ωB97M-V/C-PCM//B3LYP-D4 with no outer waters run on ligand exchange between [SbF3(OH)3]⁻ and HF yielding [SbF4(OH)2]⁻ and H2O in aqueous solution (remark: not checked against measurements, and ωB97M-V/SMD's mean absolute error on binding constants is 8.1 log units) finished: log K at 25 °C = 5.8
PBE0-D3(BJ)/SMD//B3LYP-D4 with no outer waters run on the aqueous equilibrium [SiO(OH)3]⁻ + C2H4O3 ⇌ [Si(C2H2O3)(OH)3]⁻ + H2O, ligand, in any protonation state: glycolate (remark: not checked against measurements, and ωB97M-V/SMD's mean absolute error on binding constants is 8.1 log units) finished: log K at 25 °C = 9.6
LC-ωPBE-D3(BJ)/SMD//B3LYP-D4 with no outer waters run on [TiO(OH)4]²⁻(aq) + H4SiO4(aq) ⇌ [Ti(H3SiO4)(OH)5]²⁻(aq), ligand, in any protonation state: silicate (remark: not checked against measurements, and ωB97M-V/SMD's mean absolute error on binding constants is 8.1 log units) finished: log K at 25 °C = 2.4
PBE0-D3(BJ)/SMD//B3LYP-D4 with 12 explicit outer waters run on [MoO2(PO4)(OH)(H2O)]²⁻(aq) + H3PO4(aq) ⇌ [MoO2(HPO4)(H2PO4)(OH)(H2O)]²⁻(aq), ligand, in any protonation state: phosphate (remark: not checked against measurements, and ωB97M-V/SMD's mean absolute error on binding constants is 1.8 log units) finished: log K at 25 °C = 2.4
ωB97M-V/SMD//B3LYP-D4 with no outer waters and a literature proton hydration energy run on the aqueous equilibrium [WO3(OH)]⁻ + Cl⁻ + H2O + H⁺ ⇌ [WO2Cl(OH)2(H2O)]⁻ (remark: not checked against measurements, and ωB97M-V/SMD's mean absolute error on binding constants is 8.1 log units) finished: log K at 25 °C = 4.4, ΔrG° at 25 °C = -25.1 kJ mol⁻¹
ωB97M-V/SMD//B3LYP-D4 with 12 explicit outer waters run on the aqueous equilibrium [Si(H2SiO4)(OH)3]⁻ + H4SiO4 ⇌ [Si(H2SiO4)(H3SiO4)(OH)2]⁻ + H2O, ligand, in any protonation state: silicate (remark: not checked against measurements, and ωB97M-V/SMD's mean absolute error on binding constants is 1.8 log units) finished: log K at 25 °C = 3.9, ΔrG° at 25 °C = -22.4 kJ mol⁻¹
PBE0-D3(BJ)/SMD//B3LYP-D4 with 12 explicit outer waters run on ligand exchange [SbCl(OH)5]⁻ + H⁺ + Cl⁻ → [SbCl2(OH)4]⁻ + H2O in water (remark: not checked against measurements, and ωB97M-V/SMD's mean absolute error on binding constants is 1.8 log units) finished: log K at 25 °C = -0.4
r²SCAN-D4/SMD//B3LYP-D4 with no outer waters run on aqueous-phase ligand exchange between [Sb(OH)3] and C2H2O4 yielding [Sb(C2O4)(OH)(H2O)] + H2O, ligand, in any protonation state: oxalate (remark: not checked against measurements, and ωB97M-V/SMD's mean absolute error on binding constants is 8.1 log units) finished: log K at 25 °C = 5.1
DLPNO-CCSD(T)/CBS//B3LYP-D4 plus ωB97M-V/SMD solvation with no outer waters and a literature proton hydration energy run on the aqueous equilibrium [TiO(H2O)5]²⁺ + NO3⁻ + H⁺ ⇌ [Ti(NO3)(OH)(H2O)4]²⁺ + H2O, ligand, in any protonation state: nitrate (remark: not checked against measurements, and ωB97M-V/SMD's mean absolute error on binding constants is 8.1 log units) finished: log K at 25 °C = -12.7
ωB97M-V/C-PCM//B3LYP-D4 with no outer waters run on ligand exchange between [B(OH)4]⁻ and C2H5NO2 yielding [B(C2H4NO2)(OH)3]⁻ and H2O in aqueous solution, ligand, in any protonation state: glycinate (remark: not checked against measurements, and ωB97M-V/SMD's mean absolute error on binding constants is 8.1 log units) finished: log K at 25 °C = 3.1
ωB97M-V/SMD//B3LYP-D4 with 12 explicit outer waters plus a DLPNO-CCSD(T) correction found without them run on the aqueous equilibrium [Hf(OH)4(H2O)2] + HSO4⁻ + H⁺ ⇌ [Hf(SO4)(OH)2(H2O)3] + H2O, ligand, in any protonation state: sulfate (remark: not checked against measurements, and ωB97M-V/SMD's mean absolute error on binding constants is 1.8 log units) finished: log K at 25 °C = 11.4
ωB97M-V/SMD//B3LYP-D4 with 12 explicit outer waters run on aqueous-phase reaction [Zr(OH)2(H2O)6]²⁺ + C4H6O6 → [Zr(C4H4O6)(H2O)6]²⁺ + 2 H2O, ligand, in any protonation state: L-tartrate (remark: not checked against measurements, and ωB97M-V/SMD's mean absolute error on binding constants is 1.8 log units) finished: log K at 25 °C = 8.8, ΔrG° at 25 °C = -50.0 kJ mol⁻¹
PBE0-D3(BJ)/SMD//B3LYP-D4 with 12 explicit outer waters run on [Hf(OH)6]²⁻ + H⁺ + Cl⁻ ⇌ [HfCl(OH)5]²⁻ + H2O in water (remark: not checked against measurements, and ωB97M-V/SMD's mean absolute error on binding constants is 1.8 log units; a structure keeps a stray imaginary mode) finished: log K at 25 °C = 5.0
PBE0-D3(BJ)/SMD//B3LYP-D4 with 12 explicit outer waters run on formation of [Hf(CH3O3S)(OH)3(H2O)2] from [Hf(OH)4(H2O)2], CH3O3S⁻ and H⁺ in aqueous solution with release of H2O, ligand, in any protonation state: methanesulfonate (remark: not checked against measurements, and ωB97M-V/SMD's mean absolute error on binding constants is 1.8 log units) finished: log K at 25 °C = 5.1
DLPNO-CCSD(T)/CBS//B3LYP-D4 plus ωB97M-V/SMD solvation with no outer waters run on aqueous-phase ligand exchange between [TaF(OH)4(H2O)] and HF yielding [TaF2(OH)3(H2O)] + H2O (remark: not checked against measurements, and ωB97M-V/SMD's mean absolute error on binding constants is 8.1 log units) finished: log K at 25 °C = 8.6
ωB97M-V/SMD//B3LYP-D4 with 12 explicit outer waters plus a DLPNO-CCSD(T) correction found without them run on aqueous equilibrium [Sb(OH)4]⁻ + C6H6O2 ⇌ [Sb(C6H4O2)(OH)2]⁻ + 2 H2O, ligand, in any protonation state: catecholate (remark: not checked against measurements, and ωB97M-V/SMD's mean absolute error on binding constants is 1.8 log units) finished: log K at 25 °C = 10.0
PBE0-D3(BJ)/SMD//B3LYP-D4 with 12 explicit outer waters run on formation of [Ti(H2PO2)(OH)3(H2O)2] from [Ti(OH)4(H2O)2], H2PO2⁻ and H⁺ in aqueous solution with release of H2O, ligand, in any protonation state: hypophosphite (remark: not checked against measurements, and ωB97M-V/SMD's mean absolute error on binding constants is 1.8 log units) finished: log K at 25 °C = 8.3
PBE0-D3(BJ)/SMD//B3LYP-D4 with no outer waters run on reaction [Ti(OH)4(H2O)2] + C4H7NO4 ⇌ [Ti(C4H5NO4)(OH)2(H2O)] + 3 H2O in aqueous solution, ligand, in any protonation state: iminodiacetate (remark: not checked against measurements, and ωB97M-V/SMD's mean absolute error on binding constants is 8.1 log units) finished: log K at 25 °C = 15.5
r²SCAN-D4/SMD//B3LYP-D4 with 12 explicit outer waters run on formation of [VO2(H3PO4)(H2O)3]⁺ from [VO2(H2O)4]⁺ and H3PO4 in aqueous solution with release of H2O, ligand, in any protonation state: phosphate (remark: not checked against measurements, and ωB97M-V/SMD's mean absolute error on binding constants is 1.8 log units; a species often fell apart among outer waters) finished: log K at 25 °C = -4.1
ωB97M-V/SMD//B3LYP-D4 with 12 explicit outer waters plus a DLPNO-CCSD(T) correction found without them run on the aqueous equilibrium [NbO(OH)3(H2O)2] + H3PO4 ⇌ [NbO(H2PO4)(OH)2(H2O)2] + H2O, ligand, in any protonation state: phosphate (remark: not checked against measurements, and ωB97M-V/SMD's mean absolute error on binding constants is 1.8 log units) finished: log K at 25 °C = 5.3
LC-ωPBE-D3(BJ)/SMD//B3LYP-D4 with no outer waters run on aqueous-phase ligand exchange between [Sb(OH)3] and C2H8O7P2 yielding [Sb(C2H6O7P2)(OH)(H2O)] + H2O, ligand, in any protonation state: 1-hydroxyethane-1,1-diphosphonate (remark: not checked against measurements, and ωB97M-V/SMD's mean absolute error on binding constants is 8.1 log units) finished: log K at 25 °C = 7.8
DLPNO-CCSD(T)/CBS//B3LYP-D4 plus ωB97M-V/SMD solvation with no outer waters run on aqueous-phase ligand exchange between [TaO(OH)3(H2O)2] and C6H6O yielding [Ta(C6H5O)(OH)4(H2O)] + H2O, ligand, in any protonation state: phenolate (remark: not checked against measurements, and ωB97M-V/SMD's mean absolute error on binding constants is 8.1 log units) finished: log K at 25 °C = -1.8
ωB97M-V/SMD//B3LYP-D4 with no outer waters run on aqueous-phase ligand exchange between [Hf(OH)4(H2O)2] and HNO2 yielding [Hf(NO2)(OH)3(H2O)2] + H2O, ligand, in any protonation state: nitrite (remark: not checked against measurements, and ωB97M-V/SMD's mean absolute error on binding constants is 8.1 log units) finished: log K at 25 °C = 5.0, ΔrG° at 25 °C = -28.3 kJ mol⁻¹
r²SCAN-D4/SMD//B3LYP-D4 with 12 explicit outer waters run on conversion of [SiO2(OH)2]²⁻ and H4SiO4 to [SiO(H2SiO4)(OH)2]²⁻ and H2O in the aqueous phase, ligand, in any protonation state: silicate (remark: not checked against measurements, and ωB97M-V/SMD's mean absolute error on binding constants is 1.8 log units) finished: log K at 25 °C = 0.5
DLPNO-CCSD(T)/CBS//B3LYP-D4 plus ωB97M-V/SMD solvation with no outer waters run on the aqueous equilibrium [MoO2(OH)2(H2O)] + H3PO4 ⇌ [MoO2(H2PO4)(OH)(H2O)2], ligand, in any protonation state: phosphate (remark: not checked against measurements, and ωB97M-V/SMD's mean absolute error on binding constants is 8.1 log units) finished: log K at 25 °C = 3.0
LC-ωPBE-D3(BJ)/SMD//B3LYP-D4 with no outer waters run on HF binding to [Zr(OH)2(H2O)6]²⁺ in water (giving [ZrF(OH)(H2O)6]²⁺ + H2O) (remark: not checked against measurements, and ωB97M-V/SMD's mean absolute error on binding constants is 8.1 log units) finished: log K at 25 °C = 10.8
ωB97M-V/SMD//B3LYP-D4 with 12 explicit outer waters plus a DLPNO-CCSD(T) correction found without them run on aqueous ligand substitution [TiCl3(OH)(H2O)2] + H⁺ + Cl⁻ → [TiCl4(H2O)2] + H2O (remark: not checked against measurements, and ωB97M-V/SMD's mean absolute error on binding constants is 1.8 log units) finished: log K at 25 °C = -5.0
r²SCAN-D4/SMD//B3LYP-D4 with 12 explicit outer waters run on aqueous equilibrium [TaO(OH)4(H2O)]⁻ + C3H4O4 ⇌ [TaO(C3H2O4)(OH)2(H2O)]⁻ + 2 H2O, ligand, in any protonation state: malonate (remark: not checked against measurements, and ωB97M-V/SMD's mean absolute error on binding constants is 1.8 log units) finished: log K at 25 °C = 9.4
ωB97M-V/SMD//B3LYP-D4 with 12 explicit outer waters plus a DLPNO-CCSD(T) correction found without them run on aqueous-phase ligand exchange between [B(OH)3] and C2H2O4 yielding [B(C2O4)(OH)(H2O)] + H2O, ligand, in any protonation state: oxalate (remark: not checked against measurements, and ωB97M-V/SMD's mean absolute error on binding constants is 1.8 log units; a species often fell apart among outer waters) finished: log K at 25 °C = 1.3
PBE0-D3(BJ)/SMD//B3LYP-D4 with no outer waters run on aqueous-phase ligand exchange between [TaF2(OH)3(H2O)] and HF yielding [TaF3(OH)2(H2O)] + H2O (remark: not checked against measurements, and ωB97M-V/SMD's mean absolute error on binding constants is 8.1 log units) finished: log K at 25 °C = 5.8
LC-ωPBE-D3(BJ)/SMD//B3LYP-D4 with no outer waters and a literature proton hydration energy run on aqueous equilibrium [SbCl(OH)2] + Cl⁻ + H⁺ ⇌ [SbCl2(OH)(H2O)] (remark: not checked against measurements, and ωB97M-V/SMD's mean absolute error on binding constants is 8.1 log units) finished: log K at 25 °C = 7.2
r²SCAN-D4/SMD//B3LYP-D4 with no outer waters run on aqueous-phase ligand exchange between [ReO3(OH)(H2O)] and H2O2 yielding [ReO2(O2)(OH)(H2O)] + H2O, ligand, in any protonation state: peroxide (remark: not checked against measurements, and ωB97M-V/SMD's mean absolute error on binding constants is 8.1 log units) finished: log K at 25 °C = -2.0